When B at the C position in 3C-SiC (space group F-43m) (3C polytype, charge 0, spin 1/2, about C1 symmetry, nucleus: C with 4 Si at 1.89 to 1.91 Å, 3.04 Å from the atom with the most spin) is calculated with r2SCAN on HSE06 geometries (remark: in a test radical the isotropic part was over 25% off the all-electron value), the ¹³C isotropic hyperfine parameter a_iso is 17.2 MHz and the anisotropic ¹³C HFC A_aniso (A∥ = A_iso + 2A_aniso) is 7.08 MHz.